1. hexagonal Gd₂O₂S, (112̄0) surface, 5.7-Å-thick slab: PBEsol+SOC surface energy 1.23 J/m²
2. InScO₃ in P6₃/mmc, (112̄0) surface, 3.4-Å-thick slab: PBEsol surface energy 0.97 J/m²
3. face-centered cubic Ag, (311) surface, 15.9-Å-thick slab: TM (remark: doubtful: it includes the strain energy of another functional's geometry) surface energy 1.41 J/m²; vs measured: Ag (Fm-3m): mean surface energy = 1.14 J/m² (crystal-vapour)
4. BaMnPF in P4/nmm, (100) surface, 7.9 Å film: PET-OMat-S (machine-learned potential) surface energy 0.05 J/m²
5. In₃AlSb₄ in C2/m, (100) surface, 14.0-Å-thick slab: PBEsol (remark: doubtful: the cells may differ in a second way, such as a distortion that only some of them made, so their differences needn't come from the stated change) surface energy 0.42 J/m²
6. CsCo₂S₂ in I4/mmm, (101) surface, 3.6-Å-thick slab: r2SCAN surface energy 0.58 J/m²
7. BaMgO₂ in P4/nmm, (100) surface, 9.8-Å-thick slab: r2SCAN+D4 surface energy 1.09 J/m²
8. Ag₂Te₃ in Immm, (001) surface, 5.0-Å-thick slab: PET-MAD-S 1.6 (machine-learned potential) surface energy 0.21 J/m²
9. ZrAl2Si in I4/mmm, (100) surface, 9.6 Å film: MS-PBEl surface energy 1.58 J/m²
10. VMo₃ in Fm3̄m, (110) surface, 6.5-Å-thick slab: HISS (remark: doubtful: it includes the strain energy of another functional's geometry) surface energy 3.61 J/m²
11. Pd4Au2Cu5 in C2/m, (100) surface, 12.8 Å film: PBEsol surface energy 1.84 J/m²
12. Au3InSb2 in I4/mmm, (110) surface, 5.6 Å film: PBEsol surface energy 0.54 J/m²